First-principles data

According to r2SCAN+U, Pb3Cr2O8 (C2/c) has an E$_{form}$ of -1.63 eV per atom.

At the r2SCAN level, Ba$_4$ZnRuO$_8$ (C2/m, monoclinic) shows an E$_{form}$ of -2.28 eV per atom.

At the r2SCAN level, InAlSnCl$_6$ (Pc, monoclinic) shows an E$_{form}$ of -1.40 eV per atom.

At the r2SCAN level, K$_4$SnSb$_2$F$_{14}$ (P$\bar{1}$, triclinic) shows an E$_{form}$ of -2.85 eV per atom.

At the HSE06 level, K7As3 (Amm2) shows an E$_{form}$ of -0.36 eV per atom.

At the r2SCAN level, Gd$_4$Fe$_9$Co$_5$ (R$\bar{3}$m, rhombohedral) shows an E$_{form}$ of -0.08 eV per atom.

At the r2SCAN level, chalcopyrite BeSnP$_2$ shows an E$_{form}$ of -0.29 eV per atom.

According to PBE, Cs$_3$ZnBr$_5$ (I4/mcm, tetragonal) has an E$_{form}$ of -1.56 eV per atom.